Simulation summary

spinel CdGa2O4 in Fd-3m, temperature: 300, bands: hse06, carriers: electrons, doping: 19 / strained cells' stresses (r2SCAN) / P-wave modulus M as provided to AMSET: 260 GPa
PbSnS2 in P21/m, temperature: 600, bands: hse06, carriers: electrons, doping: 19 / strained cells' stresses (r2SCAN+rVV10) / P-wave modulus M as provided to AMSET: 62 GPa
tetragonal As2 Ba1 Ge2 in P42mc, temperature: 300, bands: hse06, carriers: holes, doping: 19 / strained cells' stresses (r2SCAN) / P-wave modulus M as provided to AMSET: 91 GPa
stannite Cu2HgGeS4 in I-42m / strained cells' stresses (r2SCAN) / P-wave modulus M as provided to AMSET: 115 GPa
K3WN3 in Cmcm, temperature: 600, bands: hse06, carriers: holes, doping: 19 / strained cells' stresses (r2SCAN) / P-wave modulus M as provided to AMSET: 92 GPa
α-PbO2-type GeO2, temperature: 300, bands: hse06, carriers: electrons, doping: 19 / strained cells' stresses (r2SCAN) / P-wave modulus M as provided to AMSET: 461 GPa
Th3P4-type Th3Sb4, temperature: 600, bands: hse06, carriers: electrons, doping: 19 / strained cells' stresses (r2SCAN) / P-wave modulus M as provided to AMSET: 141 GPa
tetragonal ordered GaSb0.5P0.5 in I-42d, temperature: 600, carriers: electrons, doping: 19 / strained cells' stresses (r2SCAN+rVV10) / P-wave modulus M as provided to AMSET: 131 GPa
wurtzite AlAs in P63mc, temperature: 300, bands: hse06, carriers: holes, doping: 19 / strained cells' stresses (r2SCAN) / P-wave modulus M as provided to AMSET: 134 GPa
monoclinic Cu3 P1 S1 Se3 in Cm / strained cells' stresses (r2SCAN) / P-wave modulus M as provided to AMSET: 118 GPa
tetragonal ordered Mg0.25Hg0.25Cd0.5Se in I-42m / strained cells' stresses (r2SCAN+rVV10) / P-wave modulus M as provided to AMSET: 72 GPa
tetragonal I2 P1 Sb1 Zn4 in I-42m, temperature: 900, bands: hse06, carriers: electrons, doping: 19 / strained cells' stresses (r2SCAN+rVV10) / P-wave modulus M as provided to AMSET: 72 GPa
KNa3InGa3BiSb15 in Pm, temperature: 600, bands: hse06, carriers: electrons, doping: 19 / strained cells' stresses (r2SCAN+rVV10) / P-wave modulus M as provided to AMSET: 46 GPa
orthorhombic In1 Sb1 Te1 in Pnma, temperature: 600, bands: hse06, carriers: electrons, doping: 19 / strained cells' stresses (r2SCAN+rVV10) / P-wave modulus M as provided to AMSET: 34 GPa
trigonal Ca1 Pb1 Se3 Sn1 in P3m1, temperature: 600, bands: hse06, carriers: electrons, doping: 19 / strained cells' stresses (r2SCAN+rVV10) / P-wave modulus M as provided to AMSET: 96 GPa
orthorhombic Ge3 Na1 P3 in Pmc21, temperature: 300, bands: hse06, carriers: holes, doping: 19 / strained cells' stresses (r2SCAN+rVV10) / P-wave modulus M as provided to AMSET: 59 GPa
monoclinic Cs1 Ga1 P2 in P21, temperature: 900, carriers: holes, doping: 19 / DFT (r2SCAN) / P-wave modulus M as provided to AMSET: 63 GPa
tetragonal La1 O1 Se1 in I41/acd, temperature: 900, bands: hse06, carriers: electrons, doping: 19 / strained cells' stresses (r2SCAN) / P-wave modulus M as provided to AMSET: 143 GPa
BaSnGeSbAs in R3m / strained cells' stresses (r2SCAN+rVV10) / P-wave modulus M as provided to AMSET: 86 GPa
Rh3IrS6 in P-1, temperature: 900, bands: hse06, carriers: holes, doping: 19 / strained cells' stresses (r2SCAN+rVV10) / P-wave modulus M as provided to AMSET: 298 GPa
cubic Ru2 Si1 Zr1 in Fm-3m, temperature: 900, carriers: holes, doping: 19 / DFT (r2SCAN) / P-wave modulus M as provided to AMSET: 387 GPa
cubic ordered Ba2AuAs0.25P0.75 in Pm-3m, temperature: 600, bands: hse06, carriers: holes, doping: 19 / strained cells' stresses (r2SCAN+rVV10) / P-wave modulus M as provided to AMSET: 77 GPa
monoclinic ordered Mg0.25Zn0.75Sb in P21, temperature: 900, bands: hse06, carriers: holes, doping: 19 / strained cells' stresses (r2SCAN) / P-wave modulus M as provided to AMSET: 88 GPa
Zn2AuInTe4 in I-4 / strained cells' stresses (r2SCAN) / P-wave modulus M as provided to AMSET: 76 GPa
TlBiTe2 in R3m, temperature: 300, bands: hse06, carriers: holes, doping: 19 / strained cells' stresses (r2SCAN) / P-wave modulus M as provided to AMSET: 48 GPa
orthorhombic In2 Mg1 O6 Sn1 in Ibca, temperature: 300, bands: hse06, carriers: electrons, doping: 19 / strained cells' stresses (r2SCAN) / P-wave modulus M as provided to AMSET: 261 GPa
rhombohedral Ba1 Cd1 P2 Sn1 in R-3m, temperature: 600, bands: hse06, carriers: holes, doping: 19 / strained cells' stresses (r2SCAN+rVV10) / P-wave modulus M as provided to AMSET: 98 GPa
rhombohedral As2 Cl2 Zn1 in R-3m, temperature: 900, bands: hse06, carriers: electrons, doping: 19 / strained cells' stresses (r2SCAN+D4) / P-wave modulus M as provided to AMSET: 44 GPa
NaInTe2 in I-42d, temperature: 300, bands: hse06, carriers: electrons, doping: 19 / strained cells' stresses (r2SCAN+rVV10) / P-wave modulus M as provided to AMSET: 27 GPa
orthorhombic Cs4 In1 Nb1 P4 in P21212, temperature: 900, bands: hse06, carriers: holes, doping: 19 / strained cells' stresses (r2SCAN) / P-wave modulus M as provided to AMSET: 28 GPa
monoclinic Ag2 Si1 Te3 in Cc, temperature: 600, bands: hse06, carriers: holes, doping: 19 / strained cells' stresses (r2SCAN) / P-wave modulus M as provided to AMSET: 61 GPa
cubic Bi2 Cu3 La3 Sb2 in I213, temperature: 300, bands: hse06, carriers: holes, doping: 19 / strained cells' stresses (r2SCAN+rVV10) / P-wave modulus M as provided to AMSET: 140 GPa